Calculated properties

[GGA-PBE] Ni₃Te₂ (P2₁/m, no. 11): ΔEf = -0.16 eV/atom
[r2SCAN meta-GGA] Nb₂CoB₂ (P4/mbm, no. 127): ΔEf = -0.66 eV/atom
[r2SCAN+rVV10] Ba4MgHgP4 (Cm): ΔEf = -1.11 eV/atom
[r2SCAN meta-GGA] Ta₂VFe₃ (P6₃/mmc, no. 194): ΔEf = -0.14 eV/atom
[GGA-PBE] Eu₂PI₂ (P3̄m1, no. 164): ΔEf = -1.47 eV/atom
[r2SCAN+U] Sr2NiPtO6 (C2/m): ΔEf = -1.80 eV/atom
[r2SCAN meta-GGA] LuRh₃Tl₂ (P3̄m1, no. 164): ΔEf = -0.40 eV/atom
[r2SCAN meta-GGA] YCr₂Ge₂ (I4/mmm, no. 139): ΔEf = -0.52 eV/atom